DFT results

formula  symmetry  method  remark  energy of mixing from Al4PtNi and Al4CoNi in the Cmmm structure [meV/atom]
Al8CoPtNi2  C2/m  DFT (r2SCAN)  doubtful: the cell and its end members may not have kept one structure  26.23